First-principles data

At the rev-vdW-DF2 level, the band of the rock of CH2 bonded to two C (mixed with the skeletal bend at CH2 bonded to two C; the lower in wavenumber of 2 such; one mode per cell) at the reacting site after the step O-H* + SiMe3(NC4H8) → O-SiMe2(NC4H8)* + CH4 on amorphous SiO2 with 4.1 OH per nm² (1.5 nm² cell) (remark: such values missed their lab check in r2SCAN+rVV10; one small patch, and a learned potential made the glass; the product may have lower forms) shows a harmonic frequency of 562 cm^-1. At the HISS level, S incorporated on the O sublattice next to a vacant Ga site in monoclinic Ga2O3 (4 O around the Ga site (mean 1.84 Å) and 3 Ga around the O site (mean 1.87 Å), M = 0 μ_B for charge +1, 1 μ_B for charge 0) (remark: one charge is never the lowest (negative U); the same atoms are lower as another defect; a lower electronic state was found; it has rearranged away from the named sites; such values missed their lab check) shows an E(q = +1, R_eq of q = 0) − E(q = +1, R_eq of q = +1) of 3.15 eV, a S_HR in charge state +1, from the geometry of charge state 0 of 42, an effective phonon energy at charge +1, +1/0 configuration coordinate of 74 meV and an effective phonon energy at charge 0, +1/0 configuration coordinate of 40 meV. At the PBEsol ΔSCF on r2SCAN+rVV10 geometries level, a C atom (in C2H6Al; bonded to 3 H and Al, and to Zn of the surface) of the adsorbed product of the step AlMe3 → AlMe2* + Me* on bare (10-10) facet of hexagonal wurtzite ZnO (surface coverage 0.75 nm⁻²) (remark: not checked against measurements; the product may have lower forms) shows a C 1s core-level shift with respect to C bound to 3 H and Al in gaseous TMA of -0.41 eV. According to HSE06 at r2SCAN's lattice, C incorporated on the N sublattice next to Hf incorporated on the Al sublattice in wurtzite AlN (C3v-symmetric defect, net charge 0) has an average distance between the defect C atom and 3 neighboring Al atoms of 1.914 Å. At the binary-encounter-Bethe (BEB) theory on G0W0 levels//ωB97X-D3(BJ) level, gaseous Si3Cl8 (name: octachlorotrisilane) (remark: not checked against measurements) shows a total electron ionization cross section at 12 eV of 0.294 Å², a total electron ionization cross section at 15 eV of 4.03 Å², a total electron ionization cross section at 20 eV of 12.8 Å², a total electron ionization cross section at 30 eV of 24.5 Å², a total electron ionization cross section at 50 eV of 33.4 Å² and a total electron ionization cross section at 70 eV of 34.7 Å². According to PBEsol on HSE06 geometries, La incorporated on the Hf sublattice next to H in an interstitial position in ordered Hf0.5Zr0.5O2 (space group Pc) (polar orthorhombic phase, Hf and Zr in alternate (001) planes, charge -1, spin 1/2, about C1 symmetry, nucleus: Zr with 7 O at 2.03 to 2.30 Å, 3.53 Å from the atom with the most spin) (remark: hardly checked against measurements for such a metal; this charge is never the stable one; the orbital term is left out, and may be large; the isotropic part lacks core polarization) has a b(⁹¹Zr) (axial hf coupling, A∥ = a + 2b) of -0.75 MHz. At the r2SCAN on r2SCAN+rVV10 geometries level, a surface O atom (bonded to 5 La; 3.3 Å below the adsorbate-free surface's top heavy atom) beside reacted XeF2 (split into Xe (with no bond to the surface) and 2 × F (on La)) on hydroxyl-terminated hexagonal La2O3(0001) with a surface OH density of 10.0 nm⁻² (surface coverage 0.83 nm⁻²) (remark: one of several forms of this termination; the surface is metastable, as it has a lower form; other products may be lower; a little less sure, as it converged slowly) shows a Bader charge on core-ionised O, counting the hole's positive charge of -0.85 e. According to HSE06, interstitial Ar in wurtzite InN (space group P63mc) (with the pure elements as reservoirs) (remark: an unsure finite-size correction; a lower state may be missing; not checked against measurements) has a formation energy ΔE_f with the Fermi level at the center of the bandgap of 6.39 eV, a preferred defect charge q with the electron chemical potential at mid-gap of 0.00 e and a ΔE_f(q = 0) with the Fermi energy at the VBM of 6.39 eV. At the r2SCAN level, a free-standing 0.61 nm diameter [111] nanowire of TaC (space group Fm-3m) (20 atoms per repeat, as Ta10C10) (remark: magnetic here, unlike the bulk, perhaps spuriously) shows an average bond length change upon relaxation from the ideal cut of -5.3 % and a maximum wire width measured from nucleus to nucleus of 5.1 Å. At the HSE06 level, a Si atom (bonded to 4 Si at 2.34 to 2.63 Å; 2.1 Å from the defect's centre; 3.5 Å into the Si0.75Ge0.25 from the interface) at a Ge vacancy (charge 0; 2.1 Å into the Si0.75Ge0.25 from the interface) in a stack of SiO2 on strained Si0.75Ge0.25(001) lattice-matched in plane to Si (remark: one small model of the interface; the alloy is an ordered stand-in) shows a ground-state Si partial charge from intrinsic atomic orbitals of -0.12 e. At the r2SCAN level, FeAl (space group Pm-3m) (under uniaxial tension along [100], all other stress components relaxed) (remark: a lower, probably false magnetic state was set aside; run without spin, though a magnetic state lies lower at the highest stress) shows a volume change at 1% tensile strain of 0.3 %, a volume change at 2.5% tensile strain of 0.9 % and a volume change at 5% tensile strain of 1.7 %. At the HSE06 level, a silicon dangling bond back-bonded to three carbon atoms near the interface of SiO2 with the (11-20) face of 4H-SiC (0.8 Å into the 4H-SiC from interface 1, total charge 0, reaction: Si-H + H2O → Si-OH + H2) (remark: one path at one site in one model; the reactants have a lower arrangement; the products have a lower arrangement; not checked against measurements) shows a reaction energy of 1.17 eV. According to optB88-vdW//rev-vdW-DF2, the reaction Rh(cod)(Cp)* → Rh(cyclo[CH2CH2CHCHCH2CHCHCH])(Cp)* + H* on Rh(211) precovered with 11.2 H per nm² (1.78 nm² cell, cod: 1,5-cyclooctadiene) (remark: the same calculation in rev-vdW-DF2 missed its lab check on clean surfaces' barriers; the barrier may be too high, as the path starts above the reactants' lowest state) has an E_TS − E(gas-phase reactant) of -1.43 eV and a transition-state destabilisation relative to the clean surface, both energies referenced to the gas (positive = less stable) of 1.13 eV. According to LDA, polar o-HfO2 with 6.25% of the cations replaced by Ba and 3.12% of the O sites left vacant as compensation ((001) film, ε_xx = ε_yy = -2%, single SQS cell (Hf30Ba2O62), lowest unconstrained switching pathway found, 32 f.u. switched) (remark: not checked against measurements; the path passes a structure below both polar states) has a barrier height for polarization switching of 13.9 meV per formula unit. According to HISS, an O vacancy capturing one H in amorphous In-Sn-O (In:Sn = 9:1) (average over sites) (remark: a learned potential made the glass; not checked against measurements) has an energy of reaction per H for incorporation of H from H2 gas into the vacancy, q = 0 before and +1 after filling, E_F at CBM (negative = exothermic) of -0.69 eV and an energy of reaction per H for incorporation of H from H2 gas into the vacancy, q = +2 before and +1 after filling, E_F at CBM (negative = exothermic) of -0.39 eV. At the rev-vdW-DF2//r2SCAN+rVV10 level, the reaction Ti(OiPr)4 → Ti(OiPr)3* + OiPr* (dissociative adsorption) on bare m-ZrO2(-111) (A_cell = 1.33 nm²) (remark: r2SCAN+rVV10 missed its lab check on barriers; a higher saddle may lie on the way; the saddle covers only a later part of the step) shows an activation energy E_a measured from the adsorbed state of 0.54 eV and a ΔE_TS (vs. separated reactants) of -2.78 eV. According to PBEsol on r2SCAN geometries, Ta incorporated on the Nb sublattice in NbAl3 (space group I4/mmm) (chemical potentials bounded by the elemental phases or spontaneous vacancy formation, competing compounds not considered) (remark: not checked against measurements) has a Ta impurity formation energy in the Nb-rich limit, referenced to bulk Ta of 0.41 eV and a Ta impurity formation energy in the Al-rich limit, referenced to bulk Ta of -1.29 eV. According to r2SCAN+rVV10, the reaction F(g) → F(surface) on initially clean Si(100)-p(2×2) with buckled dimers after adsorption of 13.5 F atoms per nm² (1.18 nm² slab cell) (remark: this method missed its lab check on metals; a rebuilt layer, which a real surface needn't reach) has a cumulative average reaction energy up to this coverage, starting from zero of -5.41 eV. According to rev-vdW-DF2, the surface reaction CH2C_ad → CHC_ad + H_ad on Al-terminated Al3Ti(110) in the presence of 10.7 coadsorbed C per nm² (slab cell with a surface area of 1.4 nm²) (remark: this method missed its lab check on clean surfaces' barriers; the surface itself rearranges; the layer rearranges into a higher form than its reference, and a lower one may exist; the layer rearranges into a lower form than its reference; the layer has a lower arrangement that the search missed; counts from the reactant's rearranged layer; may include a further rebuilding of the surface) has an E_a of the reverse step, with the products adsorbed apart as the reference of 0.85 eV. At the HSE06 on r2SCAN geometries level, a Ga atom (bonded to 4 O; 2.85 Å from the defect) at an O vacancy holding one H (charge -1; as H on metal; the missing O was bonded to 3 In and 1 Zn; nearest metals In at 2.0 Å, Zn at 2.2 Å, In at 2.3 Å, In at 2.3 Å and Ga at 3.0 Å) in amorphous indium gallium zinc oxide with an atomic ratio of In:Ga:Zn = 3:1:1 (remark: such values missed their lab check; a learned potential made the glass; it may ionize in a larger cell; metals trap two of the electrons, and in HSE06 such forms are almost never as stable as charge +1; includes a lasting rearrangement of the glass) shows a ⁷¹Ga NMR quadrupolar coupling parameter C_Q of 18.1 MHz. At the ωB97M-V/SMD//B3LYP-D4 level, the aqueous oxidation of the Ge-H bond of GeH2(GeH3)-H (a cluster model of germanium) by H2O2 with HCl (3 further explicit waters, etchant at 1 mol/L, its parts already together, one-step oxidation) (remark: this method missed its lab check; the change with temperature is unreliable; B3LYP-D4 and ωB97M-V disagree, so the saddle may be misplaced; probably too high, as this functional overestimates saddles with a long O-O bond; ωB97M-V's barriers for Ge and SiGe are far above those from measured etch rates) shows an activation free energy at 80 °C (largest rise from the reactants or any earlier minimum) of 137.8 kJ/mol and a log10 of the per-bond transition state theory rate in s⁻¹ at 80 °C with 1 M preformed etchant complex of -7.5. At the r2SCAN level, Cu migration by the vacancy mechanism in RhAl (space group Pm-3m) (on Al's site, paired with a vacancy of Al) (remark: not checked against measurements; activation energies built on it missed their lab check) shows an activation energy for migration in three dimensions of 2.36 eV and an E_saddle,max (solute hops) − E_min (solute–vacancy pair) of 2.36 eV. At the optB86b-vdW on r2SCAN geometries level, Si migration by the vacancy mechanism in VN (space group P-6m2) (on V's site, paired with a vacancy of V, rich limits set by the pure elements or spontaneous vacancies, ignoring other compounds) (remark: the same calculation in r2SCAN missed its lab check; a structure wasn't relaxed in its final electronic state; diffusion in real samples may be far faster) shows a diffusion activation energy at the equilibrium vacancy concentration under V-rich conditions of 6.76 eV and a diffusion activation energy at the equilibrium vacancy concentration under N-rich conditions of 4.02 eV. According to r2SCAN+rVV10, the band of the skeletal bend at CH bonded to two C and Ir (mixed with the bend of CH bonded to two C and Ir; skeletal bend at Ir bonded to two C and 9 Ir; the highest in wavenumber of 4 such; 2 modes per cell) at the reacting site after the step RuCp2 → Ru(C5H5)* + C5H5* on clean Ir(111) (1.0 nm² per periodic cell) (remark: such values missed their lab check in r2SCAN+rVV10; the product may have lower forms) has an intensity-weighted mean harmonic frequency of 774 cm^-1. According to RPBE on r2SCAN+rVV10 geometries, V adatom on a free-standing 1H-WSe2 monolayer with a nearest-neighbour Se divacancy in the top layer (remark: not checked against measurements) has a through-layer migration barrier for an atom landing on the upper face, relative to its landing site of 2.71 eV and an energy barrier for penetration through the sheet from below, measured from the landing site of 0.42 eV. At the HSE06 on r2SCAN geometries level, an O atom (bonded to 2 In and 1 Ga; 3.14 Å from the defect) at an O vacancy (charge +2; the missing O was bonded to 3 In; nearest metals In at 2.2 Å, In at 2.3 Å, In at 2.5 Å, In at 3.4 Å and In at 3.4 Å) in non-crystalline In-Ga oxide of metal composition In:Ga = 2:1 (remark: such values missed their lab check; a learned potential made the glass) shows a C_Q(¹⁷O) of 6.01 MHz. At the HSE06 level, In incorporated on the Hf sublattice next to H in an interstitial position in monoclinic HfO2 (space group P21/c) (charge +1, spin 1/2, about C1 symmetry, nucleus: O with 2 Hf at 2.06 to 2.09 Å and 1 In at 2.07 Å, 2.72 Å from the atom with the most spin) shows a ¹⁷O principal hyperfine coupling constant (smallest in magnitude) of -1.12 MHz, an intermediate-magnitude principal value of the ¹⁷O hyperfine tensor of -1.16 MHz, a ¹⁷O A-tensor eigenvalue of largest magnitude of -17.9 MHz and an A_iso^core(¹⁷O) of 4.57 MHz. According to rev-vdW-DF2//r2SCAN+rVV10, mixed Cl/F-terminated Ge(100)-(2×1), made from the one-Cl-per-dimer-atom surface by replacing 6.3 Cl per nm² with F (1.28 nm² slab cell) (remark: r2SCAN+rVV10 missed its lab check on level shifts) has a ΔV_vac relative to the unmodified surface, referenced to the bulk-like potential in the slab interior of 0.82 eV. According to r2SCAN ΔSCF on r2SCAN+rVV10 geometries, an Al atom (in AlCl; bonded to Cl, and to 3 O of the surface) of the adsorbed product of the step O-H* + O-AlCl2* → (O)2AlCl* + HCl (earlier: AlCl3 monomer binds at O-H and loses Cl as HCl) on OH-terminated amorphous InGaZnO4 (6.9 OH nm⁻²) (surface coverage 0.86 nm⁻²) (remark: its lab check passed, but had no case like this; one small patch, and a learned potential made the glass; the surface is metastable, as it has a lower form; its calibration, in a metal, may not carry over; the product may have lower forms) has an Al 2p3/2 BE (vs. E_vac of the adsorbate-free surface, one-point calibration to experiment) of 78.40 eV. According to optB88-vdW//rev-vdW-DF2, adsorbed Si2H6 → adsorbed SiH3SiH2 + adsorbed H on Co/Si-terminated CoSi(100) bearing 0.6 iPr-dad ligands per nm² (1.56 nm² cell, iPr-dad: 1,4-diisopropyl-1,4-diazabutadiene) (remark: the same calculation in rev-vdW-DF2 missed its lab check on clean surfaces' barriers) has an E_a of the reverse step, with the products adsorbed apart as the reference of 0.92 eV and an E_TS − E(gas-phase reactant) of -1.90 eV. According to LAK on r2SCAN geometries, a Ga atom (bonded to 4 O at 1.80 to 1.91 Å) (the 2nd highest in coupling of 3 such) in non-crystalline In-Ga oxide of metal composition In:Ga = 1:2 (no defects, quench #7) (remark: such values missed their lab check; a learned potential made the glass) has a ⁷¹Ga NMR quadrupolar coupling parameter C_Q of 15.6 MHz. At the r2SCAN+rVV10 level, the reaction GaCl3(g) → GaCl2* + Cl* (dissociative adsorption; GaCl2 goes to the P atom and Cl to the In atom) at two bonded surface atoms (bare In and bare P) on InP(110) surface without adsorbates (in-plane supercell area 1.47 nm²) shows a zero-point energy correction to the activation energy from the adsorbed state of -0.01 eV, a change in the transition-state energy on including ZPE, versus separated reactants of 0.01 eV, a ZPE(adsorbed state before reaction) − ZPE(separated reactants) of 0.03 eV and a change in the product's energy relative to the separated reactants on including ZPE of 0.02 eV.